Computed values

Q: What does ωB97M-V//ωB97X-D3(BJ) give for the gas-phase ligand exchange WCl5 + GeH4 → WHCl4 + GeH3Cl?
A: The Eckart κ(T) for the highest transition state at T = 100 °C is 1, the Eckart κ(T) for the highest transition state at T = 200 °C is 1, the Eckart κ(T) for the highest transition state at T = 300 °C is 1 and the Eckart κ(T) for the highest transition state at T = 400 °C is 1.

Task: estimate the ωB97M-V//ωB97X-D3(BJ) result for the gas-phase protolysis Hf(CH3O)I3 + CH3OH → Hf(CH3O)2I2 + HI.
Answer: Eckart κ(T) for the highest transition state at T = 100 °C 1.1, Eckart κ(T) for the highest transition state at T = 200 °C 1, Eckart κ(T) for the highest transition state at T = 300 °C 1 and Eckart κ(T) for the highest transition state at T = 400 °C 1